Simulation summary

formula & symmetry & system & functional & ρ [g/cm³] & atomization energy per atom [eV atom⁻¹] & total density of states (TDOS) at E$_{F}$ [per eV per atom] & measured \\
\hline
TaB & Fm$\bar{3}$m, No. 225 & nonmagnetic calculation & r2SCAN meta-GGA & 13.23 & 7.80 & 0.156 & TaB (orthorhombic, Cmcm): density = 14.29 g/cm³ (theoretical density) \\